Calculated properties

r2SCAN meta-GGA gives tetragonal Mn2Al3 [I4/mmm] an unscreened Drude plasma frequency ħω_p of 3.95 eV, a lowest of the three principal unscreened plasma energies of 2.55 eV, a lowest bulk plasmon energy of 17.29 eV, a plasmonic quality factor −ε1/ε2 at 633 nm of 0.13, a solar absorptance of an opaque sample of 38 % and a light transmittance τv of a 10 nm layer of 18 %.

r2SCAN meta-GGA gives tetragonal MnNi2PdN [P4/mmm] an unscreened Drude plasma frequency ħω_p of 4.13 eV, a lowest of the three principal unscreened plasma energies of 4.03 eV, a plasmonic quality factor −ε1/ε2 at 633 nm of 0.16, a solar absorptance of an opaque sample of 46 %, a light transmittance τv of a 10 nm layer of 30 % and a spectral width of the indefinite-permittivity range of 0.00 eV.

r2SCAN meta-GGA gives MgTi2Ni3 [P4/mmm] an unscreened Drude plasma frequency ħω_p of 4.06 eV, a lowest of the three principal unscreened plasma energies of 3.98 eV, a lowest bulk plasmon energy of 14.79 eV, a solar absorptance of an opaque sample of 45 %, a light transmittance τv of a 10 nm layer of 31 % and a spectral width of the indefinite-permittivity range of 0.00 eV.

r2SCAN meta-GGA predicts that Y5Ni2Se2 [Cmce] has an unscreened Drude plasma frequency ħω_p of 1.88 eV, a lowest of the three principal unscreened plasma energies of 1.25 eV, a lowest bulk plasmon energy of 14.92 eV, a solar absorptance of an opaque sample of 52 %, a light transmittance τv of a 10 nm layer of 38 % and a spectral width of the indefinite-permittivity range of 0.00 eV.

r2SCAN meta-GGA predicts that tetragonal YTaSn [P4/nmm] has an unscreened Drude plasma frequency ħω_p of 3.39 eV, a lowest of the three principal unscreened plasma energies of 1.96 eV, a lowest bulk plasmon energy of 15.48 eV, a solar absorptance of an opaque sample of 50 %, a light transmittance τv of a 10 nm layer of 25 % and a spectral width of the indefinite-permittivity range of 0.00 eV.

r2SCAN meta-GGA gives orthorhombic Am2Pd2Zn [Immm] an unscreened Drude plasma frequency ħω_p of 3.98 eV, a lowest of the three principal unscreened plasma energies of 3.22 eV, a lowest bulk plasmon energy of 9.88 eV, a plasmonic quality factor −ε1/ε2 at 633 nm of 0.21, a solar absorptance of an opaque sample of 42 % and a light transmittance τv of a 10 nm layer of 31 %.

r2SCAN meta-GGA gives trigonal Hf2NiPd3Al2 [P3m1] an unscreened Drude plasma frequency ħω_p of 4.46 eV, a lowest of the three principal unscreened plasma energies of 3.18 eV, a lowest bulk plasmon energy of 14.25 eV, a solar absorptance of an opaque sample of 48 %, a light transmittance τv of a 10 nm layer of 37 % and a spectral width of the indefinite-permittivity range of 0.00 eV.

r2SCAN meta-GGA predicts that orthorhombic TaPd6Cu5 [Cmmm] has an unscreened Drude plasma frequency ħω_p of 4.26 eV, a lowest of the three principal unscreened plasma energies of 3.31 eV, a plasmonic quality factor −ε1/ε2 at 633 nm of 0.11, a solar absorptance of an opaque sample of 37 %, a light transmittance τv of a 10 nm layer of 15 % and a spectral width of the indefinite-permittivity range of 0.00 eV.

r2SCAN meta-GGA predicts that cubic LaMgAg2 [Fm-3m] has an unscreened Drude plasma frequency ħω_p of 4.79 eV, a lowest bulk plasmon energy of 10.81 eV, a plasmonic quality factor −ε1/ε2 at 633 nm of 0.55, a solar absorptance of an opaque sample of 39 %, a light transmittance τv of a 10 nm layer of 37 % and a mean interband ε″ (800–2500 nm) of 24.

r2SCAN meta-GGA predicts that rhombohedral BaAu4In2Ga [R-3m] has an unscreened Drude plasma frequency ħω_p of 4.96 eV, a lowest of the three principal unscreened plasma energies of 2.28 eV, a lowest bulk plasmon energy of 10.41 eV, a plasmonic quality factor −ε1/ε2 at 633 nm of 0.38, a solar absorptance of an opaque sample of 31 % and a light transmittance τv of a 10 nm layer of 19 %.

r2SCAN meta-GGA gives trigonal ZnNb6Te8 [P-3] an unscreened Drude plasma frequency ħω_p of 1.73 eV, a lowest of the three principal unscreened plasma energies of 0.83 eV, a lowest bulk plasmon energy of 18.70 eV, a solar absorptance of an opaque sample of 55 %, a light transmittance τv of a 10 nm layer of 28 % and a spectral width of the indefinite-permittivity range of 0.07 eV.

r2SCAN+rVV10 gives monoclinic Bi3Se4 [C2/m] an unscreened Drude plasma frequency ħω_p of 2.80 eV, a lowest of the three principal unscreened plasma energies of 1.45 eV, a lowest bulk plasmon energy of 16.14 eV, a solar absorptance of an opaque sample of 55 %, a light transmittance τv of a 10 nm layer of 22 % and a spectral width of the indefinite-permittivity range of 0.14 eV.